First-principles data

Within r2SCAN+rVV10, a 5-atom W cluster on the bare α-Al$_2$O$_3$(0001) surface (energetically preferred 3D or upright adsorption geometry) is found to have a smallest W-W separation within the cluster of 2.29 angstrom, a closest contact with a surface O atom of 2.11 angstrom, a Bader net charge on the supported cluster (positive = electron-deficient) of 0.34 e, a cluster net spin magnetic moment from Hirshfeld analysis of 1.7 μ_B and a binding energy of the cluster to the surface, relative to the free cluster in the same frozen geometry (positive if bound) of 7.28 eV.

Within r2SCAN+rVV10, a 2-atom W cluster on TiN(111), with a full layer of F in the places of the next N (lowest flat-lying form) (remark: an idealized termination; the flat form isn't level) is found to have a smallest W-W separation within the cluster of 2.11 angstrom, a closest contact with a surface F atom of 2.34 angstrom, a Bader net charge on the supported cluster (positive = electron-deficient) of 0.34 e, a cluster net spin magnetic moment from Hirshfeld analysis of 0.4 μ_B and a binding energy of the cluster to the surface, relative to the free cluster in the same frozen geometry (positive if bound) of 0.51 eV.